LAK on r²SCAN geometries gives an O atom (bonded to 1 In, 1 Ga and 1 Zn at 1.84 to 2.09 Å) in amorphous In-Ga-Zn-O (In:Ga:Zn = 2:1:3) (pristine structure from quench run 6) (remark: such values missed their lab check; a learned potential made the glass) a NQCC C_Q for ¹⁷O of 3.94 MHz.